DFT results

## Co₂RuSi₆ [No. 164]
r²SCAN results
formation enthalpy: -0.36 eV atom⁻¹

## TiW₃Si₅ [No. 8]
LDA results
formation enthalpy: -0.36 eV atom⁻¹

## GeSSe [P3m1]
optB86b-vdW results
formation enthalpy: -0.25 eV atom⁻¹

## LuOCl [No. 129]
PBE results
formation enthalpy: -3.10 eV atom⁻¹
expt.: LuOCl (phase not stated): formation enthalpy = -227 kcal/mol (298 K)

## AlScO₃ [No. 140]
SevenNet-0 (machine-learned potential) results
formation enthalpy: -3.12 eV atom⁻¹

## Ga₂InP₂Sb [No. 156]
PBEsol results
formation enthalpy: -0.13 eV atom⁻¹

## LiFe₃ [No. 221]
PET-OMat-S (machine-learned potential) results
formation enthalpy: 0.22 eV atom⁻¹

## Mo₂Mn₂O₇ [No. 43]
PBE+U results
formation enthalpy: -2.02 eV atom⁻¹

## RbVWO6 [Ima2]
PBE+U results
formation enthalpy: -2.32 eV atom⁻¹

## Ni₄V₄NbP₄ [No. 87]
PBE results
formation enthalpy: -0.74 eV atom⁻¹

## NbPtSe₂Te₂ [No. 156]
PBE+D3(BJ) results
formation enthalpy: -0.32 eV atom⁻¹

## Eu3Ga [Fm-3m]
SevenNet-l3i5 (machine-learned potential) results
formation enthalpy: -0.18 eV atom⁻¹

## Rb2LiNi3F12 [C2/m]
PBE+U results
formation enthalpy: -2.37 eV atom⁻¹

## Sc₂O₃ [No. 160]
r²SCAN results
formation enthalpy: -3.72 eV atom⁻¹
expt.: Sc2O3 (Ia-3): formation enthalpy = -1918.8 kJ/mol, or -3.9774 eV/atom (298 K)

## InGaY₂N₄ [No. 119]
PET-MAD-S 1.6 (machine-learned potential) results
formation enthalpy: -0.96 eV atom⁻¹

## Zr₅Hf₂N₇ [No. 12]
PBEsol results
formation enthalpy: -1.98 eV atom⁻¹